First-principles data

Calculations on the RbCuCl$_{3}$ (100) surface (I4/mmm) (10.2 Å film) with PBEsol (remark: doubtful: the k-mesh, or the interpolation on it, may be too coarse) yield a work function of 6.12 eV.